First-principles data

## surface dissociation step CH3CH(CH2)CH3* + * → CH3C(CH2)CH3* + H* on Al/Ir-terminated IrAl(110)
RPBE//rev-vdW-DF2 results
remark: not checked against measurements
reaction energy (each species adsorbed separately): -0.33 eV

## the reaction CH3NCCH2* → CH3N* + CH2C* on Al/Ni-terminated NiAl(110)
optB88-vdW//rev-vdW-DF2 results
remark: not checked against measurements
reaction energy (each species adsorbed separately): -0.04 eV

## BHF* → BH* + F* on W(110)
r2SCAN+rVV10//rev-vdW-DF2 results
remark: not checked against measurements
reaction energy (each species adsorbed separately): 0.08 eV

## splitting of chemisorbed SiBr2Cl2 into adsorbed SiBrCl2 and a bromine adatom on Si-terminated TaSi2(10-12)
r2SCAN+rVV10//rev-vdW-DF2 results
remark: not checked against measurements
reaction energy (each species adsorbed separately): -1.29 eV